## Zn<sub>6</sub>S<sub>5</sub>Se in R3
HSE06 results
energy of formation: -0.9 eV/atom

## CdGa<sub>4</sub>O<sub>7</sub> in C2/c
r2SCAN+rVV10 results
energy of formation: -2.0 eV/atom

## LaY<sub>2</sub>Ga<sub>3</sub>N<sub>6</sub> in C2
LAK results
remark: doubtful: it includes the strain energy of another functional's geometry
energy of formation: -1.1 eV/atom

## InGa2BP4 in Pm
r2SCAN+D3(BJ) results
remark: doubtful: it includes the strain energy of another functional's geometry
energy of formation: -0.3 eV/atom

## Sc<sub>3</sub>GaO in Cmcm
PBEsol results
energy of formation: -1.6 eV/atom

## RbK2TiCl6 in No. 148
LDA results
remark: doubtful: it includes the strain energy of another functional's geometry
energy of formation: -2.0 eV/atom

## Cu<sub>2</sub>ZnHg<sub>3</sub>B<sub>2</sub>Se<sub>8</sub> in C2
BEEF-vdW results
remark: doubtful: it includes the strain energy of another functional's geometry
energy of formation: -0.1 eV/atom

## La<sub>2</sub>Cd<sub>3</sub>Ga<sub>2</sub> in C2/m
BEEF-vdW results
remark: doubtful: it includes the strain energy of another functional's geometry
energy of formation: -0.4 eV/atom

## Sr<sub>2</sub>AuAl in R3m
PET-MAD-S 1.6 (machine-learned potential) results
energy of formation: -0.5 eV/atom

## tin sesquiselenide (Sn<sub>2</sub>Se<sub>3</sub>) in R-3c
vdW-DF2 results
energy of formation: -0.3 eV/atom

## Fr<sub>2</sub>Ag<sub>4</sub>Cu<sub>2</sub>Te<sub>3</sub>S in Cm
HSE06 results
remark: doubtful: it relaxed to a cell whose proportions differ from the given one's by over 8%
energy of formation: -0.5 eV/atom

## V<sub>4</sub>MoPt<sub>5</sub> in P4/mmm
vdW-DF3-opt2 results
remark: doubtful: it includes the strain energy of another functional's geometry
energy of formation: -0.5 eV/atom

## CaNbIr2Al in I-4m2
OFR2 results
remark: doubtful: it includes the strain energy of another functional's geometry
energy of formation: -0.7 eV/atom

## NbNi<sub>2</sub>Al<sub>3</sub> in P4/mmm
PBEsol results
energy of formation: -0.6 eV/atom

## K<sub>3</sub>NaCu<sub>4</sub>S<sub>4</sub> in C2/m
PBEsol results
energy of formation: -0.7 eV/atom

## Y<sub>3</sub>ScC<sub>2</sub>Se<sub>2</sub> in P3m1
PET-MAD-S 1.6 (machine-learned potential) results
energy of formation: -1.4 eV/atom